Simulation summary

Within r2SCAN meta-GGA, EuPt2Si2 (P4/nmm, no. 129) is found to have a density ρ of 11.16 g cm⁻³, a signed distance to the hull of all other phases (positive above) of -64 meV/atom, a cohesive energy per atom of 5.65 eV per atom and a DOS at the Fermi level of 0.66 per eV per atom.